Computed values

We ran r²SCAN on BaAcSiO₃N in Pnma, No. 62 and found that its enthalpy of formation is -2.88 eV per atom.

When the neutral point defect V_O in Hg₄Ir₄O₁₃ in F4̄3m, No. 216 is calculated with r²SCAN, the change in net spin moment caused by a single vacancy is 0.04 Bohr magnetons.

When Th4TiN5 in Pmmn is calculated with r²SCAN, the K0 is 190 GPa.

When Ni₅Pt₃ in P2/m, No. 10 is calculated with r²SCAN, the maximum local magnetic moment is 0.98 Bohr magnetons, the saturation magnetization is 0.61 T, the absolute DOS spin polarization at EF is 50 % and the energetic preference for ferromagnetism over the lowest-lying alternative ordering is 71 meV per magnetic atom.

We ran r²SCAN on BaW₄B₄ in C2/m, No. 12 and found that its enthalpy of formation is -0.15 eV per atom.

When ordered NaAlTe₁.₅S₀.₅ in Cmcm, No. 63 is calculated with r²SCAN, the total magnetic moment per atom is 0.00 μ_B/atom.

We ran r²SCAN on LiY₈Cu₃P₄O₈ in Aem2, No. 39 and found that its K0 is 125 GPa.

We ran r2SCAN+rVV10 on Bi₃ScS₆ in P2₁/c, No. 14 and found that its enthalpy of formation is -0.85 eV per atom.

When AcSnGe in Cmcm, No. 63 is calculated with r²SCAN, the K0 is 59 GPa.

We ran r²SCAN on Rb₂Ti₄O₉ (rubidium tetratitanate) in P6₃/m, No. 176 and found that its mean atomic volume is 15.9 Å³/atom.

We ran r2SCAN+rVV10 on Li₂Ba₂AgAsTe₂ in P6₃/mmc, No. 194 and found that its mean atomic volume is 29.3 Å³/atom.

We ran r2SCAN+U on CaLaNiTaO₆ in Pc, No. 7 and found that its frequency of the softest optical mode at the Brillouin-zone center is 78 1/cm.